Calculated properties

a-HfO2-coated a-InGa3Zn2O8, O atom (bonded to 1 Ga at 1.81 Å and 2 Zn at 1.92 to 1.93 Å; 5.3 Å from the defect's centre; 0.3 Å into the amorphous InGa3Zn2O8 from the interface) at an O vacancy (charge 0; 1.1 Å into the amorphous HfO2 from the interface) in a stack by PBEsol ΔSCF on HSE06 geometries (remark: atoms' shifts narrowly missed their lab check; one small model of the interface) -> core-level O 1s binding-energy shift (relative to the same atom without the defect) 0.04 eV, initial-state part of the O 1s shift (relative to the same atom without the defect) 0.07 eV, final-state (screening) part of the O 1s shift (relative to the same atom without the defect) -0.03 eV
Al1 N1 (space group No. 186), primary Al recoil, one trajectory in a 192-atom wurtzite supercell at 0 K, primary knock-on atom bound to 4 N and given 97.2 eV of kinetic energy, impulse approx. 3° from [10-10] and 59° from aiming at a bonded neighbour, launch line offset 0.5 Å from the N atom 3.6 Å ahead by RPBE on r²SCAN geometries (remark: not checked against measurements) -> energy stored in the relaxed damage 11.12 eV
amorphous 5:1:6 indium-gallium-zinc oxide, O atom (bonded to 1 In and 3 Zn; 3.94 Å from the defect) at interstitial H (charge -1; as H on metal; nearest metals Zn at 1.6 Å, In at 2.0 Å, Zn at 2.4 Å, Zn at 2.6 Å and Zn at 3.2 Å) by HSE06 on r²SCAN geometries (remark: such values missed their lab check; a learned potential made the glass; usually not the lowest form at this charge; includes a lasting rearrangement of the glass) -> quadrupole coupling C_Q of ¹⁷O 2.57 MHz
monoclinic HfO2 (space group No. 14), sulfur-sulfur pair (S_O–S_O), charge +2, on the O site with 3 Hf at 2.04 to 2.14 Å, atom: S with 1 S at 2.07 Å, 4 Hf at 2.42 to 3.21 Å and 2 O at 2.63 to 2.67 Å, part of the defect by PBEsol ΔSCF on r²SCAN geometries (remark: such values missed their lab check, which had only other elements) -> core-level S 2p binding-energy shift (relative to S on O's site at charge 0) 2.48 eV